Calculated properties

Ca2La3Ge5 in C2/m was studied in r2SCAN meta-GGA, where its ΔHf equals -0.86 eV per atom.

AuAl in Pnma, orthorhombic was studied in r2SCAN meta-GGA, where its ΔHf equals -0.40 eV per atom. Measurements on AuAl (phase not stated) find a formation enthalpy of -18.5 kcal/mol (298 K).

Within r2SCAN+rVV10, Au₂HfS₃ in P-3m1, trigonal is found to have a ΔHf of -0.84 eV per atom.

Li₃MnBiTe in R-3m, rhombohedral was studied in r2SCAN+rVV10, where its ΔHf equals -0.69 eV per atom.

Bi₂ZnFeTe₅ in P-1, triclinic was studied in r2SCAN+rVV10, where its ΔHf equals -0.26 eV per atom.

Within r2SCAN meta-GGA, LaAlSi₂ in P-6m2, hexagonal is found to have a ΔHf of -0.43 eV per atom.

alpha-Fe2O3 in R-3c was studied in r2SCAN meta-GGA, where its ΔHf equals -1.69 eV per atom. Experiment gives it a formation enthalpy of -197.5 kcal/mol.

AuInMoS₄ in P-4m2, tetragonal was studied in r2SCAN+rVV10, where its ΔHf equals -0.55 eV per atom.

Zr9C in Pc was studied in r2SCAN meta-GGA, where its ΔHf equals -0.20 eV per atom.

Within r2SCAN meta-GGA, CaMnHf₂Se₆ in R3, rhombohedral is found to have a ΔHf of -1.50 eV per atom.

Within r2SCAN meta-GGA, CoBe₂Si in Fm-3m, cubic is found to have a ΔHf of 0.01 eV per atom.

PtZrIrS₅ in P2₁/m, monoclinic was studied in r2SCAN+rVV10, where its ΔHf equals -0.95 eV per atom.

Ge₂NbO₆ in P-1, triclinic was studied in r2SCAN meta-GGA, where its ΔHf equals -2.13 eV per atom.

Within r2SCAN meta-GGA, MnAu2Sn3 in P3m1 is found to have a ΔHf of -0.15 eV per atom.

Sc4Si3 in Cmcm was studied in r2SCAN meta-GGA, where its ΔHf equals -0.77 eV per atom.

Within r2SCAN+U, CaMg3VO5 in R3m is found to have a ΔHf of -2.87 eV per atom.